crystal	system	functional	result
Be_Al or Be_In at the In0.5Al0.5As/InP(001) interface	1.43×10¹⁴ per cm²	r²SCAN	energy at the Al site in bulk In0.5Al0.5As relative to the main interface site 0.03 eV
Re contact to ZnTe (001)	-	r²SCAN	interface energy E_int 1.81 J/m^2